DFT results

Calculations on LaMg2In2 in P4/nmm with r2SCAN yield an intraband plasma frequency of 3.71 eV, a square root of the mean-square Fermi velocity of 6.27 ×10⁵ m/s, a ρ_0λ product of 24.6 ×10⁻¹⁶ Ω m², a lowest free-carrier plasma energy of 2.29 eV, a maximum plasma frequency of 4.24 eV and a resistivity–mean free path product along the best axis of 19.5 ×10⁻¹⁶ Ω m².